Calculated properties

non-crystalline InGaZnO4, In atom (bonded to 5 O; to 6 O without the defect; 3.93 Å from the defect) at an O vacancy holding one H (charge -1; as H on metal; the missing O was bonded to 1 In, 1 Ga and 1 Zn; nearest metals In at 1.6 Å, Ga at 1.7 Å, Zn at 2.5 Å, Zn at 2.7 Å and Ga at 3.7 Å) | LAK on r²SCAN geometries (remark: such values missed their lab check, which had only other elements; a learned potential made the glass; metals trap two of the electrons, and in HSE06 such forms are almost never as stable as charge +1) | ¹¹⁵In NMR quadrupolar coupling parameter C_Q: 155 MHz